Simulation summary

hexagonal MnNiGa (space group P6$_{3}$/mmc)
functional: DFT (PBE)
calculated energy band gap: 0.00 eV

K4P2O7 (space group Amm2)
functional: DFT (r2SCAN)
calculated energy band gap: 4.00 eV

YCdSbTe (space group P3m1)
functional: hybrid DFT (HSE06)
calculated energy band gap: 0.52 eV

LiSiBO$_{4}$ (space group Pc)
functional: DFT (PBE)
calculated energy band gap: 6.19 eV

cesium magnesium arsenide CsMg$_{4}$As$_{3}$ (space group P4/mmm)
functional: hybrid DFT (HSE06)
calculated energy band gap: 1.77 eV

barium protactinium oxide BaPa$_{2}$O$_{6}$ (space group P4/mmm)
functional: DFT (PBEsol)
calculated energy band gap: 3.03 eV

AgBa2InO4 (space group P4/mmm)
functional: hybrid DFT (HSE06)
calculated energy band gap: 2.50 eV

RhPSe (space group Pmn2$_{1}$)
functional: hybrid DFT (HSE06)
calculated energy band gap: 0.56 eV

Rb2ZrSe6 (space group P3)
functional: hybrid DFT (HSE06)
calculated energy band gap: 2.30 eV

Hg3Te2I2 (space group I213)
functional: hybrid DFT (HSE06)
calculated energy band gap: 2.49 eV
lab value: Hg3Te2I2 (monoclinic, C2/c): band gap 2.1 eV

LuMnFe (space group P-3m1)
functional: DFT (r2SCAN)
calculated energy band gap: 0.00 eV

Ir2SiS3 (space group P21)
functional: hybrid DFT (HSE06)
calculated energy band gap: 0.19 eV

MgPO$_{3}$F (space group R$\bar{3}$)
functional: hybrid DFT (HSE06)
calculated energy band gap: 8.10 eV

potassium sodium tin antimonide KNaSnSb$_{2}$ (space group I$\bar{4}$m2)
functional: hybrid DFT (HSE06)
calculated energy band gap: 0.00 eV

Li$_{7}$ONTe (space group Ima2)
functional: hybrid DFT (HSE06)
calculated energy band gap: 3.55 eV

SrBeGe$_{2}$S$_{6}$ (space group I4/mcm)
functional: hybrid DFT (HSE06)
calculated energy band gap: 3.17 eV

double perovskite Cs$_{2}$CuInBr$_{6}$
functional: hybrid DFT (HSE06)
calculated energy band gap: 0.41 eV

BeAl$_{3}$SiN$_{5}$ (space group P1)
functional: hybrid DFT (HSE06)
calculated energy band gap: 6.27 eV

HgTiO3 (space group R3c)
functional: DFT (PBE)
calculated energy band gap: 1.41 eV

tantalum nickel boride TaNiB$_{2}$ (space group Pnma)
functional: DFT (r2SCAN)
calculated energy band gap: 0.00 eV

CsKAs$_{2}$O$_{6}$ (space group C2)
functional: DD-r2SCANH with spin-orbit coupling
calculated energy band gap: 8.06 eV

Li$_{3}$SbS$_{4}$ (space group I$\bar{4}$2m)
functional: hybrid DFT (HSE06)
calculated energy band gap: 3.40 eV

BaCu2Te2 (space group I4/mmm), no spin
functional: DFT (r2SCAN)
calculated energy band gap: 0.41 eV

CsSrBi (space group P63/mmc)
functional: hybrid DFT (HSE06)
calculated energy band gap: 0.76 eV